Simulation summary

Compound, System, Method, Remark, "Free energy of activation ΔG_act (25 °C, max. rise from reactants or any prior minimum) [kJ/mol]", log10(k_Eyring/s⁻¹) per bond at 25 °C with 1 mol/L etchant
Si-O bond breaking by aqueous H3PO4 etchant in a SiF3-OB(OH)2 cluster model of BSG (borosilicate glass), "3 additional explicit H₂O, etchant at 1 mol L⁻¹, associative reaction path", r2SCAN-D4/SMD//B3LYP-D4, "this method missed its lab check; rough, as its top isn't a saddle", 26.0, 8.2